Relaxed structures from a DFT study of anatase TiO2 with 2 Y for Ti and 1 Mo for Ti in 16 formula units; lowest arrangement found, stress-free

They can include metastable forms, forms that only their symmetry keeps from distorting, and reference structures, such as a clean host or a free molecule. Many lattices were held, and may come from another functional. Learned potentials proposed many of the starting structures, and made any amorphous part.

A crystal, started in the anatase structure (1 Mo, 32 O, 13 Ti and 2 Y atoms), loosely relaxed in PBEsol with the lattice free:
48
Lattice="7.5543 0.0013 0.0535 0.0013 7.6377 0.0022 0.0659 0.0024 10.0455" pbc="T T T"
Ti 3.831 0.009 0.104
Ti 3.831 3.773 0.106
O 0.163 1.886 0.434
O 3.712 1.886 0.463
O 3.975 5.704 0.47
O 7.497 5.705 0.498
O 0.045 3.839 2.06
O 3.827 3.807 2.068
O 0.044 7.57 2.059
O 3.828 7.603 2.068
O 1.96 5.705 2.346
O 5.707 1.887 2.443
Mo 0.22 5.703 2.384
Ti 3.988 5.705 2.384
Ti 3.737 1.885 2.479
Ti 7.43 1.885 2.496
O 1.937 1.886 2.856
O 5.77 5.705 2.87
O 0.333 5.704 4.322
O 4.053 1.882 4.434
O 3.567 5.707 4.403
O 7.318 1.887 4.468
Y 1.908 1.885 5.066
Y 5.716 5.706 5.103
Ti 5.694 1.887 5.355
Ti 2.016 5.706 5.382
O 5.619 0.063 5.818
O 5.612 3.709 5.812
O 1.763 3.9 5.8
O 1.762 7.509 5.8
O 5.882 1.89 7.332
O 2.22 5.706 7.306
O 2.092 1.886 7.393
O 5.85 5.705 7.418
Ti 2.048 3.755 7.725
Ti 5.776 3.777 7.739
Ti 2.051 7.634 7.729
Ti 5.779 7.558 7.74
O 0.14 3.805 8.129
O 0.143 7.607 8.13
O 3.919 0.009 8.158
O 3.92 3.764 8.159
O 2.015 3.906 9.719
O 2.016 7.505 9.721
O 5.791 0.064 9.753
O 5.791 3.704 9.754
Ti 0.112 0.032 10.03
Ti 0.113 3.752 10.03

A crystal, started in the anatase structure (1 Mo, 32 O, 13 Ti and 2 Y atoms), relaxed in PBEsol with the lattice free:
48
Lattice="7.6666 -0.0016 -0.012 -0.0016 7.5564 0.0108 -0.0148 0.0137 10.0219" pbc="T T T"
Y 0.015 3.767 0.04
O 3.848 1.889 0.229
O 0.024 1.598 0.783
O 0.019 5.911 0.755
O 3.845 4.001 1.788
O 3.852 7.317 1.834
O 0.02 3.722 2.28
Y 3.852 1.887 2.418
Ti 3.851 5.648 2.616
Ti 0.019 5.505 2.727
Mo 0.019 1.726 2.775
O 0.018 7.54 2.771
O 5.772 5.629 3.047
O 1.824 1.964 3.15
O 5.884 1.963 3.133
O 1.931 5.633 3.053
O 3.853 5.717 4.557
O 0.018 1.955 4.73
O 0.019 5.594 4.665
O 3.86 1.854 4.753
Ti 1.953 5.69 5.039
Ti 5.771 5.687 5.033
Ti 2.026 1.926 5.176
Ti 5.727 1.922 5.172
O 1.983 3.808 5.445
O 5.707 3.807 5.438
O 1.9 7.559 5.466
O 5.808 7.558 5.463
O 1.962 5.7 7.033
O 5.708 5.698 7.028
O 1.863 1.886 7.066
O 5.817 1.888 7.062
Ti 1.8 3.823 7.464
Ti 5.647 3.821 7.463
Ti 1.94 7.549 7.489
Ti 5.718 7.549 7.488
O 3.837 3.727 7.743
O 3.839 0.059 7.822
O 0.002 3.852 7.755
O 0.004 7.488 7.932
O 1.901 0.029 9.445
O 5.778 0.03 9.439
O 1.994 3.759 9.351
O 5.67 3.756 9.36
Ti 3.832 3.71 9.793
Ti 0.007 7.513 9.838
O 3.836 5.674 9.903
Ti 3.837 7.417 9.856

A crystal, started in the anatase structure (1 Mo, 32 O, 13 Ti and 2 Y atoms), relaxed in r2SCAN+rVV10 with the lattice free:
48
Lattice="7.6747 -0.0017 -0.0131 -0.0017 7.5624 0.0101 -0.0162 0.0127 10.0203" pbc="T T T"
Y 0.014 3.763 0.042
O 3.852 1.89 0.217
O 0.024 1.588 0.79
O 0.019 5.918 0.758
O 3.847 4.008 1.787
O 3.856 7.318 1.829
O 0.02 3.724 2.288
Y 3.856 1.887 2.413
Ti 3.854 5.652 2.614
Ti 0.018 5.501 2.731
Mo 0.019 1.717 2.784
O 0.017 7.544 2.789
O 5.779 5.634 3.047
O 1.822 1.964 3.149
O 5.894 1.963 3.131
O 1.931 5.639 3.054
O 3.857 5.729 4.559
O 0.018 1.963 4.737
O 0.018 5.585 4.671
O 3.863 1.848 4.758
Ti 1.957 5.698 5.038
Ti 5.777 5.695 5.031
Ti 2.029 1.93 5.176
Ti 5.732 1.927 5.172
O 1.992 3.811 5.442
O 5.703 3.809 5.434
O 1.892 7.566 5.46
O 5.822 7.564 5.456
O 1.973 5.706 7.033
O 5.703 5.703 7.028
O 1.86 1.889 7.064
O 5.827 1.89 7.06
Ti 1.804 3.829 7.46
Ti 5.657 3.827 7.459
Ti 1.939 7.556 7.486
Ti 5.723 7.556 7.484
O 3.84 3.72 7.738
O 0.001 3.861 7.743
O 3.841 0.067 7.814
O 0.002 7.487 7.925
O 1.994 3.763 9.349
O 1.9 0.028 9.441
O 5.783 0.029 9.434
O 5.673 3.762 9.357
Ti 3.832 3.715 9.782
Ti 3.839 7.422 9.847
Ti 0.005 7.513 9.837
O 3.837 5.679 9.887

A crystal, started in the anatase structure (1 Mo, 32 O, 13 Ti and 2 Y atoms), relaxed in LDA with the lattice free:
48
Lattice="7.5872 -0.0019 -0.0137 -0.0019 7.5427 0.0185 -0.0171 0.024 9.8533" pbc="T T T"
Y 0.018 3.738 0.033
O 3.816 1.889 0.19
O 3.822 5.674 0.22
O 0.026 1.599 0.747
O 0.018 5.872 0.72
O 3.782 3.914 1.783
O 3.802 7.409 1.834
O 0.019 3.696 2.254
Y 3.81 1.894 2.427
Ti 3.807 5.647 2.391
Mo 0.016 1.717 2.719
Ti 0.013 5.49 2.658
O 0.005 7.517 2.701
O 1.921 5.63 2.937
O 5.69 5.616 2.927
O 1.796 1.95 3.113
O 5.826 1.962 3.099
O 3.81 5.718 4.435
O 0.013 5.598 4.561
O 0.017 1.929 4.684
O 3.816 1.853 4.71
Ti 1.958 5.677 4.91
Ti 5.673 5.675 4.906
Ti 1.988 1.917 5.113
Ti 5.668 1.916 5.108
O 1.961 3.806 5.335
O 5.647 3.805 5.331
O 1.883 7.544 5.374
O 5.737 7.543 5.37
O 1.929 5.687 6.904
O 5.658 5.686 6.899
O 1.868 1.881 6.984
O 5.73 1.882 6.98
Ti 1.817 3.833 7.326
Ti 5.613 3.832 7.327
Ti 1.922 7.521 7.357
Ti 5.663 7.521 7.354
O 3.792 3.743 7.615
O -0.002 3.799 7.615
O 3.796 7.534 7.732
O 0.003 7.463 7.801
O 1.986 3.876 9.211
O 5.597 3.871 9.22
O 1.889 0.027 9.307
O 5.711 0.031 9.3
Ti 3.79 3.748 9.667
Ti 0.005 7.495 9.69
Ti 3.796 7.493 9.741
